First-principles data

α-AgSO4 (C2/c); r2SCAN; volume: 13.1 Å³ per atom